| compound | space group | theory | result |
|---|---|---|---|
| Zr6N5 | C2/m | r2SCAN meta-GGA | lowest optical vibration at Γ 166 cm⁻¹; highest vibration at Γ, without the longitudinal shift 533 cm⁻¹ |
| Cu₂Sc₂O₅ | Pna2₁, #33 | r2SCAN+U | lowest optical vibration at Γ 84 cm⁻¹ |
| Li₄SnSe₄ | Pnma, #62 | r2SCAN+rVV10 | lowest optical vibration at Γ 22 cm⁻¹; highest vibration at Γ, with the longitudinal shift 436 cm⁻¹; polar coupling factor 1/ε∞ − 1/ε0 0.1064 |
| LuMoO₄ | P2/c, #13 | r2SCAN meta-GGA | lowest optical vibration at Γ 109 cm⁻¹ |